Calculated properties

scandium ruthenium phosphide Sc₆RuP₂ (P31m), Zr-on-Sc substitution (11-fold site), 1 in 18; r²SCAN+SOC (remark: doubtful: it includes the strain energy of another functional's geometry); substitution energy: -0.09 eV
Ti3ZnN (Cmcm), C substituting for N, 1 in 6; HSE06; substitution energy: 1.85 eV
Al2 O5 Si1 (Pnnm), Cd-on-Al substitution (5-fold site), 1 in 8; MACE-MPA-0 (machine-learned potential); substitution energy: 6.85 eV
intermetallic Ni₃Au₅ (Cmmm), Ag-on-Au substitution (site 1 of 3), 1 in 20; MACE-MPA-0 (machine-learned potential); substitution energy: -0.03 eV
titanium dichloride (Fmm2), Nb-on-Ti substitution, 1 in 12; SCAN (remark: doubtful: it includes the strain energy of another functional's geometry); substitution energy: 2.23 eV
strontium calcium germanide SrCaGe (P31m), Ta-on-Sr substitution, 1 in 9; WC (remark: doubtful: it includes the strain energy of another functional's geometry); substitution energy: 3.60 eV
barium iridium oxide Ba₂IrO₄ (I4/mmm), Rb-on-Ba substitution, 1 in 10; MACE-MPA-0 (machine-learned potential); substitution energy: 2.69 eV
ordered SnSe₀.₂₅Te₀.₇₅ (P2/c), As-on-Se substitution, 1 in 4; optB88-vdW (remark: doubtful: it includes the strain energy of another functional's geometry); substitution energy: 0.85 eV